DFT results

| crystal | case | theory | distance between the Ni-W neighbours that the load stretches most (at 0% strain) [Å] | centre-to-nearest-nucleus radius of the biggest void at 0% elongation [Å] |
|---|---|---|---|---|
| Ni substituting for W at the Σ7 (321)[-111] symmetric tilt grain boundary in bcc W | 1 Ni per 0.38 nm² of GB, tension ⊥ GB, 0 K, fixed lateral cell, 60-site bicrystal, min. lateral size 5.5 Å, GB–GB distance 13 Å, ε = 0 at the clean bicrystal's length | r²SCAN | 2.80 | 2.0 |